Computed values

the (10$\bar{1}$0) surface of GaN, capped with one NH$_2$ per top-layer Ga and one H per top-layer N, in which 2.0 NH$_2$ per nm² have been replaced by Br (0.99 nm^2 surface supercell) was studied in HSE06//r2SCAN+rVV10, where its highest occupied level of the slab's upper half (relative to vacuum) equals -6.69 eV and its lowest unoccupied level of the slab's upper half (relative to vacuum) equals -2.98 eV.
initially bare rutile SnO2(110), after adsorbing 9.3 H per nm² (1.29 nm² cell) was studied in r2SCAN+rVV10 (remark: a rebuilt layer, which a real surface needn't reach; sensitive to the slab's thickness), where its highest occupied level of the slab's upper half (relative to vacuum) equals -4.34 eV and its lowest unoccupied level of the slab's upper half (relative to vacuum) equals -2.88 eV.
Within r2SCAN+rVV10, pristine rutile GeO$_2$(110) after substitution of 2 F for each of 0.9 O/nm² (1.07 nm^2 surface supercell) (remark: sensitive to the slab's thickness) is found to have a highest occupied level of the slab's upper half (relative to vacuum) of -8.51 eV and a lowest unoccupied level of the slab's upper half (relative to vacuum) of -6.17 eV.
Within HSE06//r2SCAN+rVV10, bare GaAs(110) following bromine adsorption, 1.5 × 10¹⁴ cm⁻² Br added (1.35 nm^2 surface supercell) (remark: r2SCAN+rVV10 missed its lab check on level shifts) is found to have a highest occupied level of the slab's upper half (relative to vacuum) of -5.73 eV and a lowest unoccupied level of the slab's upper half (relative to vacuum) of -4.24 eV.
Within r2SCAN+rVV10, Cl-for-OH exchanged Si(111) (7.8 per nm²) starting from one OH on every top Si (1.15 nm^2 surface supercell) (remark: this method missed its lab check on level shifts) is found to have a highest occupied level of the slab's upper half (relative to vacuum) of -5.92 eV and a lowest unoccupied level of the slab's upper half (relative to vacuum) of -4.73 eV.
Within HSE06//r2SCAN+rVV10, initially bare α-Al2O3(1-102), after adsorbing 8.2 HF per nm² (1.22 nm² cell) is found to have a highest occupied level of the slab's upper half (relative to vacuum) of -10.72 eV.
the germanium (111) surface, fully hydrogen-terminated with one H per top Ge atom, after adsorbing 2.4 HCl per nm² (1.25 nm^2 surface supercell) was studied in r2SCAN+rVV10 (remark: a rebuilt layer, which a real surface needn't reach; this method missed its lab check on level shifts), where its highest occupied level of the slab's upper half (relative to vacuum) equals -5.31 eV and its lowest unoccupied level of the slab's upper half (relative to vacuum) equals -4.41 eV.
HCl-exposed β-Si$_3$N$_4$(0001) with 6.0 OH/nm² and 6.0 NH/nm², after 0.7 HCl/nm² had adsorbed (1.50 nm^2 surface supercell) was studied in HSE06//r2SCAN+rVV10 (remark: the starting surface has a lower form), where its highest occupied level of the slab's upper half (relative to vacuum) equals -7.80 eV and its lowest unoccupied level of the slab's upper half (relative to vacuum) equals -1.57 eV.